Simulation summary

| crystal | case | theory | remark | isotropic part of the ²⁹Si hyperfine tensor [MHz] | A_dip(²⁹Si) (A∥ = A_iso + 2A_dip) [MHz] |
|---|---|---|---|---|---|
| diamond cubic Si | platinum substitutional complexed with a sulfur substitutional, charge -1, spin 1/2, about Cs symmetry, nucleus: Si with 3 Si at 2.34 to 2.52 Å, 1 S at 2.66 Å and 1 Pt at 2.79 Å, 2.79 Å from the atom with the most spin | DD-PBE0 on HSE06 geometries | this charge is never the stable one; the isotropic part lacks core polarization | 11.6 | 0.25 |